DFT results

When the second intermediate in the aqueous cleavage of the Ga-Sb bond of GaCl2(H2O)-SbH2 (a cluster model of GaSb) by HF (3 further explicit waters, etchant at 1 mol/L, a path on which the metal first binds the new group; at this point: with the bond whole and a new group other than water on the metal) is calculated with B3LYP-D4/C-PCM, the distance between the central Ga and the leaving Sb is 3.265 Å and the angle subtended at the central atom by the added group and the leaving group is 81 deg.